crystal  symmetry  functional  remark  alloy formation enthalpy from the Pm$\bar{3}$m parent compounds CsPbF$_3$ and CsCdF$_3$ [meV/atom]
Cs$_3$CdPb$_2$F$_9$  P$\bar{3}$m1  PBE+D3(BJ)  doubtful: it includes the strain energy of another functional's geometry  -2.504